{"compound": "transition state of the gas-phase reaction Hf(CH3)2Cp2 + SiH3OH → Hf(OSiH3)(CH3)Cp2 + CH4", "system": "singlet path; second reactant: a molecular model of a lone silanol, in its smallest model; surface modeled: silica", "method": "ωB97X-D3(BJ)", "incipient H–C bond distance [Å]": 1.54, "Mayer bond order (MBO) of the H–C bond being formed": 0.29}
{"compound": "an intermediate of the gas-phase silylation Ru(EtCp)2 + SiH4 → Ru(EtCp)(SiH3) + EtCpH", "system": "singlet, whose only reacting bonds are the old Ru-C and the new Ru-Si; EtCpH: 1-ethylcyclopentadiene", "method": "ωB97X-D3(BJ)", "H–C distance (bond formed in the reaction) [Å]": 2.67, "MBO(H–C) for the bond formed during the reaction": 0.02}
{"compound": "addition reaction MoO₂F₂ + CH₄ → Mo(CH₃O)(OH)F₂ in the gas phase", "method": "ωB97X-D3(BJ)", "r(H···C) in the product (cleaved bond) [Å]": 4.57, "Mayer's bond order for the ruptured hydrogen-carbon bond in the reaction product": 0.00, "length of the new hydrogen–oxygen bond in the reaction product [Å]": 0.97, "product Mayer bond order for the newly created H–O bond": 0.94, "length of the new carbon–oxygen bond in the reaction product [Å]": 1.43, "product Mayer bond order for the newly created C–O bond": 0.86}
{"compound": "transition state of the gas-phase reaction HfCp2Cl2 + Si(OH)(CH3)(OSiH3)2 → Hf(OSi(CH3)(OSiH3)2)CpCl2 + CpH", "system": "singlet path; second reactant: a molecular model of a silanol beside a methyl; surface modeled: a low-k organosilicate", "method": "ωB97X-D3(BJ)", "incipient H–C bond distance [Å]": 1.37, "Mayer bond order (MBO) of the H–C bond being formed": 0.53}
{"compound": "product complex of the gas-phase protolysis NiCp2 + HI → NiCpI + CpH", "system": "multiplicity = 3", "method": "ωB97X-D3(BJ)", "H–C distance (bond formed in the reaction) [Å]": 1.10, "MBO(H–C) for the bond formed during the reaction": 0.91}
{"compound": "Rh(CH₂CHCH₂)₃ + HCOOH → Rh(CH₂CHCH₂)₂(HCOO) + CH₃CHCH₂ TS (protolysis, gas phase)", "system": "singlet pathway", "method": "ωB97X-D3(BJ)", "incipient H–C bond distance [Å]": 1.47, "Mayer bond order (MBO) of the H–C bond being formed": 0.37}
{"compound": "product complex of the gas-phase silylation NiCp2 + SiH4 → Ni(SiH3)Cp + CpH", "system": "multiplicity = 3", "method": "ωB97X-D3(BJ)", "H–C distance (bond formed in the reaction) [Å]": 1.10, "MBO(H–C) for the bond formed during the reaction": 0.91}
{"compound": "gas-phase silylation CoCp(CO)2 + SiH4 → Co(SiH3)(CO)2 + CpH", "method": "ωB97X-D3(BJ)", "length of the new hydrogen–carbon bond in the second reaction product [Å]": 1.11, "MBO(H–C) for the new bond in the second product": 0.92}
{"compound": "transition state of the gas-phase protolysis Pt(MeCp)(CH3)3 + HCOOH → Pt(HCOO)(CH3)3 + MeCpH", "system": "singlet path; MeCpH: 1-methylcyclopentadiene", "method": "ωB97X-D3(BJ)", "incipient H–C bond distance [Å]": 1.43, "Mayer bond order (MBO) of the H–C bond being formed": 0.46}
{"compound": "product complex for the gas-phase protonolysis reaction Ni(CH₂CHCH₂)₂ + HCl → Ni(CH₂CHCH₂)Cl + CH₃CHCH₂", "system": "spin-zero state", "method": "ωB97X-D3(BJ)", "H–C distance (bond formed in the reaction) [Å]": 1.10, "MBO(H–C) for the bond formed during the reaction": 0.95}
{"compound": "transition state of the gas-phase protolysis Ni(CH2CHCH2)Cp + HCOOH → Ni(HCOO)Cp + CH3CHCH2", "system": "reaction path with spin multiplicity 3", "method": "ωB97X-D3(BJ)", "incipient H–C bond distance [Å]": 1.51, "Mayer bond order (MBO) of the H–C bond being formed": 0.41}
{"compound": "reactant complex of the gas-phase reaction Ru(C2H5)Cp(CO)2 + Si(OH)(CH3)(OSiH3)2 → Ru(OSi(CH3)(OSiH3)2)Cp(CO)2 + C2H6", "system": "singlet; second reactant: a molecular model of a silanol beside a methyl; surface modeled: a low-k organosilicate", "method": "ωB97X-D3(BJ)", "H–C distance (bond formed in the reaction) [Å]": 2.62, "MBO(H–C) for the bond formed during the reaction": 0.00}
{"compound": "transition state of the gas-phase protolysis Mo(CH2CHCH2)Cp(CO)2 + HCOOH → Mo(HCOO)Cp(CO)2 + CH3CHCH2", "system": "singlet pathway", "method": "ωB97X-D3(BJ)", "incipient H–C bond distance [Å]": 1.26, "Mayer bond order (MBO) of the H–C bond being formed": 0.51}
{"compound": "reactant complex of the gas-phase reaction Al(CH3CH(CH3)O)(CH3)2 + Si(OH)(NH2)3 → Al(CH3CH(CH3)O)(OSi(NH2)3)(CH3) + CH4", "system": "singlet; second reactant: a molecular model of a silanol on nitride; surface modeled: silicon nitride", "method": "ωB97X-D3(BJ)", "H–C distance (bond formed in the reaction) [Å]": 3.91, "MBO(H–C) for the bond formed during the reaction": 0.00}
{"compound": "pre-reaction complex in the gas-phase reaction of Al(CH₃)₃ with SiH₃NHSiH₃ to give Al(N(SiH₃)₂)(CH₃)₂ and CH₄", "system": "singlet; second reactant: a molecular model of an imide bridge; surface modeled: silicon nitride", "method": "ωB97X-D3(BJ)", "H–C distance (bond formed in the reaction) [Å]": 2.92, "MBO(H–C) for the bond formed during the reaction": 0.00}
{"compound": "transition state of the gas-phase reaction Hf(MeCp)2(CH3)2 + Si(NH2)4 → Hf(NHSi(NH2)3)(MeCp)(CH3)2 + MeCpH", "system": "singlet path; second reactant: a molecular model of an amino group; surface modeled: silicon nitride; MeCpH: 1-methylcyclopentadiene", "method": "ωB97X-D3(BJ)", "remark": "another of the model's groups binds in the highest saddle, which may lie too low", "incipient H–C bond distance [Å]": 1.40, "Mayer bond order (MBO) of the H–C bond being formed": 0.51}